## amorphous In-Ga-Zn oxide (In:Ga:Zn = 2:1:1), O atom (bonded to 2 In, 1 Ga and 1 Zn; 2.53 Å from the defect) at interstitial H (charge -1; as H on metal; nearest metals Ga at 1.8 Å, In at 2.1 Å, Zn at 2.6 Å, Zn at 2.7 Å and In at 3.0 Å)
r²SCAN results
remark: such values missed their lab check; a learned potential made the glass; usually not the lowest form at this charge
quadrupole coupling C_Q of ¹⁷O: -1.45 MHz
field-gradient asymmetry η: 0.66

## gaseous Mo(cod)(CO)4, name: tetracarbonyl(1,5-cyclooctadiene)molybdenum
ωB97M-V//ωB97X-D3(BJ) results
Mo 4d share of the orbital emptied by vertical ionization: 67 %
O 2p share of the orbital emptied by vertical ionization: 16 %
C 2p share of the orbital emptied by vertical ionization: 14 %
root-mean-square radius of the orbital emptied by vertical ionization: 1.8 Å

## cleavage of the Si–N bond in the silicon nitride model cluster Si(OH)$_3$-N(SiH$_3$)$_2$ by aqueous HF$_2$⁻ in the presence of NH$_4$⁺, 3 extra explicit H2O, [preassociated etchant] = 1 M, associative mechanism
r2SCAN-D4/SMD//B3LYP-D4 results
remark: this method missed its lab check; the change with temperature is unreliable; ωB97M-V's Si-N barriers are far below those from measured etch rates
log10 of the Eyring rate per bond in s⁻¹ (80 °C, 1 mol/L of preassociated etchant): 1.7

## gas-phase reaction Nb(N(CH3)2)5 → NbH(N(CH3)2)4 + CH3NCH2
r2SCAN-D4//PBE0-D3(BJ) results
remark: the same calculation in ωB97M-V missed its lab check on main-group barriers; the saddle lies below the separated products
activation enthalpy at 298 K (one step): 152.7 kJ/mol

## gas-phase dissociative ionization e⁻ + Mo(iPrCp) → Mo⁺ + iPrCp + 2 e⁻
PBE0-D3(BJ)//ωB97X-D3(BJ) results
remark: not checked against measurements
thermochemical threshold energy at 0 K: 9.33 eV

## isolated neutral Cd–Au atom pair, minimum-energy electronic state among those found
scalar-relativistic r2SCAN results
highest occupied orbital energy (0.9 Å apart): -5.44 eV
highest occupied orbital energy (1 Å apart): -6.35 eV
highest occupied orbital energy (1.1 Å apart): -5.84 eV
highest occupied orbital energy (1.2 Å apart): -4.95 eV
highest occupied orbital energy (1.3 Å apart): -4.14 eV
highest occupied orbital energy (1.4 Å apart): -3.61 eV

## dissociative electron attachment to gas-phase SiClI$_3$ yielding SiI$_3$⁻ + Cl
CCSD(T)//ωB97X-D3(BJ) results
remark: not checked against measurements
thermochemical threshold energy at 0 K: 1.01 eV

## amorphous In-Ga-Zn oxide (In:Ga:Zn = 1:1:2), Ga atom (bonded to 4 O; 3.69 Å from the defect) at an O vacancy (charge 0; the missing O was bonded to 2 Ga and 1 Zn; nearest metals Ga at 1.6 Å, Ga at 1.6 Å, Zn at 2.4 Å, Zn at 3.2 Å and Zn at 3.6 Å)
HSE06 on r2SCAN geometries results
remark: such values missed their lab check; a learned potential made the glass
quadrupole coupling C_Q of ⁷¹Ga: 12.2 MHz

## hydroxylated ZrO$_2$($\bar{1}$11) in the monoclinic phase, with 4.5 bridging OH/nm², reaction O-H* + Zr(NMe2)4 → O-Zr(NMe2)3* + HNMe2 (Zr(NMe2)4 = tetrakis(dimethylamido)zirconium), 1.33 nm² periodic slab model
optB88-vdW//r2SCAN+rVV10 results
remark: not checked against measurements
reaction energy (from the separated reactants to the adsorbed products): -3.12 eV
reaction energy (from the separated reactants to the separated products): -3.04 eV
desorption energy of the gaseous product: 0.08 eV

## electron-impact ion-pair formation from gas-phase PBr$_3$ giving PBr$_2$⁺ and Br⁻
PBE0-D3(BJ)//ωB97X-D3(BJ) results
remark: not checked against measurements
thermochemical threshold energy at 0 K: 7.80 eV

## gas-phase reaction InMe2(iBu) → InHMe2 + Me2C=CH2
PBE0-D3(BJ) results
remark: not checked against measurements
reaction enthalpy at 298 K: 91.7 kJ/mol
reaction entropy at 298 K and 1 bar: 162 J/(mol K)

## unsupported (010) nanosheet comprising 6 cationic layers of orthorhombic Pca21-Hf$_{0.5}$Zr$_{0.5}$O$_2$, polar axis c, Hf and Zr in alternate planes, with 1 × (3 O replaced by 2 N) on each face per 27 Å² cell
r2SCAN+rVV10 results
remark: not checked against measurements
surface stress along the cell's 5.06 Å edge (positive if tensile): -3.71 N/m
surface stress perpendicular to the cell's 5.06 Å edge (positive if tensile): -1.09 N/m
magnitude of the shear surface stress along the cell's 5.06 Å edge: 3.97 N/m